DFT results

PBEsol with the coupling to phonons predicts that YIn7 in Fm-3m has an electronic heat capacity coefficient γ_el of 14.48 mJ/(mol K²).
DFT-r2SCAN gives Ba₂GeSe in Cmcm a mean atomic volume of 35.6 Å3/atom.
DFT-HSE06 predicts that NaZnAs in Pnma has a net spin moment of 0.00 μB per atom.
DFT-r2SCAN predicts that ScTi4N5 in C2/m has a theoretical density of 5.19 g cm⁻³, a ΔE vs. competing phases of 6 meV atom⁻¹, an atomization energy per atom of 6.66 eV atom⁻¹ and a density of states at the Fermi energy of 0.35 per eV per atom.
Boltzmann equation in r2SCAN+rVV10 predicts that Ca₃SbBO₃ in P6₃/mmc has a coherence fraction κ_C/(κ_P + κ_C) at 300 K from r2SCAN BTE calculations of 8.39 %, a ratio of maximum to minimum directional lattice thermal conductivity at 300 K from the Boltzmann transport equation with the r2SCAN functional of 1.28, a minimum over directions of the lattice thermal conductivity κ_l at 300 K from r2SCAN Boltzmann transport of 2.87 W/(m K), an average relative linewidth ⟨Γ/ω⟩ at 300 K from the r2SCAN phonon Boltzmann equation of 3.97 % and a mean phonon thermal conductivity κ_ph at 300 K calculated using r2SCAN with van der Waals corrections of 3.13 W/(m K).
DFT-r2SCAN predicts that double perovskite Ba₂ScNbO₆ in Fm-3m has a formation enthalpy of -3.42 eV atom⁻¹.
DFT-r2SCAN gives Pd3Au2H in Imm2 a square root of the Fermi-surface average of v_F² of 7.81 10⁵ m/s, an a-axis plasma frequency of 6.24 eV, a Drude plasma frequency for E ∥ b of 5.16 eV and a plasma frequency along the c axis of 5.49 eV.
r2SCAN+rVV10 predicts that the (001) chalcopyrite-type LiPN₂ surface (remark: may be polar) has a surface energy σ of 2.83 J m⁻².
r2SCAN+rVV10, from the Fermi surface gives Co2SbTe2 in P63/mmc a ⟨ω_p⟩ of 3.95 eV.
DFT (LDA) gives Sc₂ZrAg in Fm-3m a maximum magnetic moment on an individual atom of 0.72 μ_B, a magnetization of 0.27 T, a modulus of the electron spin polarization P(E_F) of 11 % and an energy change from FM to the most stable non-FM ordering of 16 meV per magnetic atom.
DFT-PBEsol predicts that Zr₄In₂N in I4₁/amd has a minimum directional plasma frequency of 1.54 eV, a ħω_p (largest principal component) of 1.81 eV, an a-axis plasma frequency of 1.54 eV, a Drude plasma frequency for E ∥ b of 1.54 eV, a plasma frequency along the c axis of 1.81 eV and a square root of the Fermi-surface average of v_F² of 2.15 10⁵ m/s.
r2SCAN, at 300 K with vibrations predicts that Ca₆TiO₈ in Fm-3m has a mean atomic volume at T = 300 K (r²SCAN, lattice vibrations included) of 14.11 Å3/atom.
DFT-r2SCAN gives GaGeTe in R-3m an EPC constant λ at a p-type doping level of 0.05 holes/atom (r2SCAN) of 0.278, a logarithmic average frequency of the Eliashberg function α²F(ω) from r2SCAN with 0.05 doped holes per atom of 12.2 meV, a T_c (anisotropic, r2SCAN, 0.05 holes/atom) of 0.0 K and a r2SCAN superconducting transition temperature at a doping of 0.05 holes per atom of 0.0 K.
DFT-r2SCAN gives the (331) surface of Fe2MoAl in Fm-3m a workfunction of 4.43 eV.
DFT-r2SCAN gives Sr3ZnON2 in P4/mmm a theoretical density of 4.79 g cm⁻³ and a ΔE vs. competing phases of 10 meV atom⁻¹.
DFT-r2SCAN gives TiTa₂Mo in F-43m a bulk modulus of 191 GPa.
r2SCANh gives Bi₂TeO₆ in Cmce a computed direct band gap of 2.94 eV, a computed band gap in the presence of spin-orbit coupling of 2.88 eV, a theoretical density of 8.91 g cm⁻³ and a ΔE vs. competing phases of 7 meV atom⁻¹.
Boltzmann equation in r2SCAN gives LiHoSe₂ in R-3m an average relative linewidth ⟨Γ/ω⟩ at 300 K from the r2SCAN phonon Boltzmann equation of 11.21 %.
Boltzmann equation in r2SCAN, with O's mass set to 71 gives YCrO₃ in Pnma (temperature: 300, grain: 20, mass of: O, mass: 71.0) (remark: without scattering by spins) a phonon thermal conductivity along the b axis at T = 300 K from r²SCAN Boltzmann transport calculations with the mass of one atomic species modified of 6.79 W/(m K), a lattice thermal conductivity along the c axis at 300 K (BTE, r2SCAN, one element's mass modified) of 6.87 W/(m K) and an average lattice thermal conductivity at 300 K for a grain size of 20 nm (BTE, r2SCAN, atomic mass of one element modified) of 3.60 W/(m K).
AMSET without the carriers' screening of phonons (r2SCAN's bands fitted to HSE06's, with spin-orbit coupling) predicts that MgCN₂ in R-3m has a μ_p at 600 K from AMSET of 2 cm2/V·s, a maximum p-type power factor at 600 K from AMSET of 4.6 μW/(cm K²), an AMSET thermopower at 600 K for 10¹⁹ cm⁻³ hole doping of 494 μV K⁻¹, a p-type zT_max at 600 K for an assumed κ_lat of 0.22, a μ_h (AMSET, 600 K, second-best axis) of 2 cm2/V·s and a polar optical phonon scattering rate of holes in the pure crystal at 600 K of 493.6 per ps.
Boltzmann equation in the hybrid HSE06, with Mg's mass set to 200 predicts that MgNi4O8 in R-3m (temperature: 300, mass of: Mg, mass: 200.0) (remark: without scattering by spins, k-mesh untested) has a b-axis lattice thermal conductivity κ_lat at 300 K with mass substitution on one element (HSE06, phonon BTE) of 24.43 W/(m K) and a κ_lat,c (300 K, BTE, HSE06, mass substitution on one element) of 6.98 W/(m K).
DFT-r2SCAN predicts that NiV2O6 in P-1 has a phonon MFP at 50% of cumulative κ_L at 300 K from the Boltzmann transport equation with r2SCAN of 33.6 nm and a four-phonon contribution to the total scattering rate of heat-carrying phonons at 300 K (BTE, r2SCAN) of 5.0 %.
DFT-r2SCAN predicts that Mn₄FeGe in Cmmm has a bulk modulus of 105 GPa.
r2SCAN+rVV10 predicts that Pd₅SnSe₂ in I4/mmm has a theoretical density of 9.32 g cm⁻³, a ΔE vs. competing phases of 31 meV atom⁻¹, an atomization energy per atom of 4.31 eV atom⁻¹ and a density of states at the Fermi energy of 0.35 per eV per atom.